DFT results

With DFT (r2SCAN), we obtain for P trapped at a vacancy of Au in AuAl2 (Fm-3m) (P next to 8 Al) (remark: not checked against measurements; the lowest interstitial has a host atom off its site, which may take a high barrier to reach; in the undisturbed crystal it would dissolve less, bind to vacancies more strongly and perhaps move faster) a binding energy of interstitial P to the vacancy (positive if they attract, without zero-point energy) of 3.89 eV and a binding energy of interstitial P to the vacancy (positive if they attract, with zero-point energy) of 3.89 eV.
Calculations on the reaction Ir(cod)(Cp)* → Ir(cyclo[CCHCHCHCH])(cod)* + H* on Ir(211) precovered with 7.7 CO per nm² (1.82 nm² cell, cod: 1,5-cyclooctadiene) with optB88-vdW//rev-vdW-DF2 (remark: the same calculation in rev-vdW-DF2 missed its lab check on clean surfaces' barriers; the saddle has no imaginary mode on a rigid slab; the barrier may be too low, as DFT didn't follow the whole path) yield an activation barrier from the adsorbed reactant of 0.80 eV.
Calculations on a neutral Bi atom on Si's site in clean Si(001)-(2×1) with a top layer of Sb (2.36 nm² cell) with HSE06-D3(BJ)//r²SCAN+rVV10 (remark: r2SCAN+rVV10 missed its lab check; its electronic state is in doubt) yield a segregation energy from the ninth atomic layer to the third atomic layer (between the dimer rows) (negative if favourable) of -0.18 eV, a segregation energy from the ninth atomic layer to the fourth atomic layer (between the dimer rows) (negative if favourable) of -0.15 eV and a segregation energy from the ninth atomic layer to the sixth atomic layer (negative if favourable) of -0.03 eV.
With ωB97M-V/SMD//B3LYP-D4 with no outer waters, we obtain for aqueous [La(C2H5O7P2)(H2O)5] (distorted dodecahedral, singlet, ligand bound by 3 phosphoryl O, protonated at alcohol O and phosphoryl O; ligand, in any protonation state: 1-hydroxyethane-1,1-diphosphonate) an intrinsic atomic orbital charge on La of 1.69 e, an intrinsic atomic orbital charge on the 1-hydroxyethane-1,1-diphosphonate ligand of -2.26 e, a mean intrinsic atomic orbital charge per water ligand of 0.11 e and an intrinsic atomic orbital charge on the most positive H of 0.428 e.